PBEsol gives a (10-10)-oriented surface of HfMoP (hafnium molybdenum phosphide) [P-62m] (thickness t = 18.0 Å) a WF of 3.63 eV.
r2SCAN+rVV10 predicts that an atomically thin sheet of Pt4O4SeS3 [P3m1] (2 ML) (remark: doubtful) has a WF of 4.36 eV.
HSE06 gives a slab cut parallel to the (001) plane of YAs (yttrium arsenide) (about 12 Å thick, with scandium in place of the outermost yttrium) a WF of 4.50 eV.
In experiments on Cu (Fm-3m), the work function is 4.47 eV (mean of several measurements). r2SCAN gives a (0001)-oriented surface of hcp copper [P63/mmc] (thickness t = 10.5 Å) a WF of 4.81 eV.
AM05 gives a (110)-oriented surface of Sc-V-Mn-Co compound ScVMnCo [P4mm] (thickness t = 8.3 Å) (remark: doubtful) a WF of 3.53 eV.
r2SCAN predicts that a (11-20)-oriented surface of PdTeSe [P3m1] (thickness t = 5.9 Å) has a WF of 5.14 eV.
PBE+D3(BJ) predicts that a sheet of NbW2S6 [Cm] (1 layer) has a WF of 5.76 eV.
PBEsol predicts that the (110) surface of CaLaCd2 [Fm-3m] (8.1 Å film) has a WF of 3.27 eV.
PBEsol predicts that a (10-10)-oriented surface of Li-Mg compound Li5Mg [P-62m] (thickness t = 9.1 Å) has a WF of 3.02 eV.
PBEsol predicts that a (010)-oriented surface of LiB2C4 [Amm2] (thickness t = 7.9 Å) has a WF of 5.93 eV.
PBEsol gives a (010)-oriented surface of Pd7Se2 (palladium selenide) [P21/c] (thickness t = 10.7 Å) a WF of 4.86 eV.
PBE gives a (11-20)-oriented surface of ordered W0.5Mo0.5N [P3m1] (thickness t = 4.4 Å) a WF of 3.45 eV.
Measurements on AlN (P63mc) find a work function of 4.7 eV. PBE+D4 gives a (110)-oriented surface of AlN (aluminum nitride) [Fm-3m] (thickness t = 4.3 Å) a WF of 4.49 eV.
PBE gives a slab cut parallel to the (100) plane of InBi (indium bismuthide) (about 12 Å thick, with phosphorus in place of the outermost bismuth) a WF of 4.25 eV.
PBE predicts that the (100) surface of Pd2HgCoO4 [C2/m] (11.8 Å film) has a WF of 3.76 eV.
PBEsol gives a (110)-oriented surface of RuCoSi2 (ruthenium cobalt silicide) [P4/mmm] (thickness t = 8.1 Å) a WF of 4.79 eV.
PBEsol predicts that a (110)-oriented surface of L10 NiFe [P4/mmm] (thickness t = 10.7 Å) has a WF of 4.71 eV.
PBE predicts that Sn substituting for In (site 3 of 3) in a sheet of In3GaSe4 (16.7% Sn) has a WF of 4.22 eV.
In the lab, Sn (β (white), I41/amd) shows a work function of 4.42 eV (photoelectric). PBE predicts that a (111)-oriented surface of fcc tin (thickness t = 8.4 Å) has a WF of 3.63 eV.
LDA gives the (110) surface of CoNiAl2 [P4/mmm] (8.2 Å film) (remark: doubtful) a WF of 4.85 eV.
LDA predicts that a (110)-oriented surface of Ir-In-Bi compound IrInBi [F-43m] (thickness t = 11.4 Å) has a WF of 4.62 eV.
PBE predicts that a slab cut parallel to the (100) plane of CrO2 (chromium dioxide) (about 9 Å thick, with sulfur in place of the outermost oxygen) has a WF of 5.72 eV.
PBEsol gives a (100)-oriented surface of Pt2GaSb (platinum gallium antimonide) [Pmn21] (thickness t = 3.8 Å) a WF of 4.40 eV.
LDA predicts that a (110)-oriented surface of ZrTaC2 (zirconium tantalum carbide) [P4/mmm] (thickness t = 4.6 Å) has a WF of 3.33 eV.
PBE predicts that a (001)-oriented surface of Mn2CoO3 (manganese cobalt oxide) [Immm] (thickness t = 13.4 Å) has a WF of 3.39 eV.
LDA predicts that a (11-20)-oriented surface of TaNbCN [P3m1] (thickness t = 7.5 Å) has a WF of 3.94 eV.
As measured, Ni (fcc, Fm-3m) has a work function of 5.15 eV. r2SCAN+rVV10 predicts that the (10-10) surface of hcp Ni [P63/mmc] (10.6 Å film) has a WF of 4.86 eV.
When TiB2 (P6/mmm) is measured, the work function is 4.1 eV (298 K). PBEsol predicts that a (11-20)-oriented surface of hexagonal titanium diboride (thickness t = 7.5 Å) has a WF of 4.67 eV.
PBEsol predicts that a (11-20)-oriented surface of HfZrCN [R3m] (thickness t = 9.7 Å) has a WF of 3.26 eV.
PBEsol predicts that a slab cut parallel to the (010) plane of In-Sn compound InSn (~10 Å slab cut parallel to {110} of the cubic parent structure, with Al occupying the outermost In sites) has a WF of 4.08 eV.
r2SCAN+rVV10 predicts that the (110) surface of TiNbSi4 [F222] (4.2 Å film) has a WF of 4.14 eV.
r2SCAN predicts that a (10-10)-oriented surface of Co-Cu-Sn compound CoCuSn2 [P-3m1] (thickness t = 10.3 Å) has a WF of 4.39 eV.